LDA gives the trigonal SnCa2Te3(11-20) surface (No. 164) (d_slab = 4.5 Å) an ionization potential of 5.15 eV.
PBEsol gives RbKPtTe2 (Imm2) a formation energy of -0.78 eV per atom.
r2SCAN+SOC gives V_Sn (q = 0) in tetragonal SnAgY2 (No. 123) (periodic cell with 32 atoms) a density of states within about 0.4 eV of the Fermi level of 0.791 states/eV per atom.
WC predicts that the tetragonal Cu4Ni4Rh(001) surface (No. 139) (d_slab = 7.0 Å) (remark: doubtful: it includes the strain energy of another functional's geometry) has a surface energy of 2.51 J/m².